{"compound": "C₄H₆O₂S₂", "space_group": "#2", "method": "rVV10", "remark": "doubtful", "effective mass of electrons [m_e]": 4.06}
{"compound": "C₁₀H₁₄O₄Pt", "space_group": "#2", "system": "under an applied pressure of 6 GPa", "method": "r2SCAN+rVV10", "mass per unit volume [g/cm3]": 3.103, "mean nearest-neighbour distance [Å]": 1.169, "minimum first-shell distance around C [Å]": 1.077, "maximum first-shell bond length around carbon [Å]": 1.485, "ΔV/V [%]": -19.37}
{"compound": "ZnSbAs", "space_group": "#156", "system": "biaxial ε_∥ = -3%, (0001) plane", "method": "DFT-r2SCAN", "perpendicular strain ε_⊥ along the (0001) normal [%]": 2.869}
{"compound": "Pb₃Ag₂Zn₂P₄", "space_group": "#164", "method": "vdW-DF-cx", "remark": "doubtful: it includes the strain energy of another functional's geometry", "ΔH_f [eV atom⁻¹]": 0.0}